Calculated properties

Within r2SCAN, from the optical spectrum, BaAu2Sn2 [P4/nmm] is found to have a plasma energy of the free electrons of 4.97 eV.

Sm2Cu2Cd [#127] was studied in r2SCAN, from the optical spectrum, where its plasma energy of the free electrons equals 3.95 eV.

NaSc2S3 [#194] was studied in r2SCAN, from the optical spectrum, where its plasma energy of the free electrons equals 3.09 eV.

Within r2SCAN, from the optical spectrum, Zr2Se [#58] is found to have a plasma energy of the free electrons of 2.17 eV.